When the band of the antisymmetric C-H stretch of CH3 bonded to C (mixed with the antisymmetric C-H stretch of CH2 bonded to C and Zn; 3 modes per cell) at the reacting site after the step O-H* + ZnEt2 → O-ZnEt* + C2H6 on amorphous InGaZnO4 surface with 6.9 OH groups per nm² (A_cell = 1.2 nm²) is calculated with r²SCAN+rVV10 (remark: one small patch, and a learned potential made the glass; noisy force constants; the product may have lower forms), the longitudinal Cartesian force constant between the bonded atoms is 29.1 eV/Å² and the assigned motion's contribution to the vibrational band is 65 %.